Simulation summary

double perovskite MoNiSr2O6 (#87), uniaxially strained by +3% along [100] | PET-OMat-S (machine-learned potential) | total energy per atom referenced to zero strain 5.805 meV atom⁻¹ | applied uniaxial stress (σ > 0 for tension) 4.895 GPa
ordered Ge0.25Si0.75O2 (#12), +1% (100) biaxial strain | PET-OMAD-S (machine-learned potential) | total energy per atom referenced to zero strain 2.824 meV atom⁻¹ | mean in-plane stress (negative in compression) 5.378 GPa
GeSi2P4 (#11), -2.4% (100) biaxial strain | GGA-PBEsol | total energy per atom referenced to zero strain 6.455 meV atom⁻¹ | mean in-plane stress (negative in compression) -1.594 GPa
Ni2Pd (#71), -2% (010) biaxial strain | SevenNet-l3i5 (machine-learned potential) | total energy per atom referenced to zero strain 4.073 meV atom⁻¹ | mean in-plane stress (negative in compression) -2.725 GPa
PtK2Br4 (#123), +0.8% (001) biaxial strain | GGA-PBE | total energy per atom referenced to zero strain 0.286 meV atom⁻¹ | mean in-plane stress (negative in compression) 0.192 GPa
PdSeO3, two-dimensional crystal, in-plane ε_xx = ε_yy = +3% | CHGNet 0.3.0 (machine-learned potential) | total energy per atom referenced to zero strain 1.590 meV atom⁻¹ | avg. in-plane σ_2D (tension > 0) 0.298 N/m
ordered Ge1.5Si1.5N4 (#6), -1.5% (100) biaxial strain | PET-OMat-S (machine-learned potential) | total energy per atom referenced to zero strain 6.235 meV atom⁻¹ | mean in-plane stress (negative in compression) -5.801 GPa
KYS2 (R-3m), +1.5% uniaxial strain along [1-100] | GGA-PBE | total energy per atom referenced to zero strain 1.340 meV atom⁻¹ | applied uniaxial stress (σ > 0 for tension) 1.143 GPa
SnGe3Si8 (P3m1), -2.4% biaxial strain in the (0001) plane | GFN1-xTB (tight binding) | total energy per atom referenced to zero strain 13.63 meV atom⁻¹ | mean in-plane stress (negative in compression) -3.940 GPa
zinc-blende SiGe (F-43m), +1.6% biaxial strain in the (110) plane, other dimensions held | WC | total energy per atom referenced to zero strain 6.683 meV atom⁻¹ | mean in-plane stress (negative in compression) 3.059 GPa
SnTlIn2Ti12 (#187), uniaxially strained by +2.25% along [0001] | r²SCAN+SOC (remark: doubtful: it includes the strain energy of another functional's geometry) | total energy per atom referenced to zero strain 1.810 meV atom⁻¹
In6PAs5 (P3m1), +2.4% biaxial strain in the (0001) plane | r²SCAN+D3(BJ)-ATM | total energy per atom referenced to zero strain 11.90 meV atom⁻¹ | mean in-plane stress (negative in compression) 2.739 GPa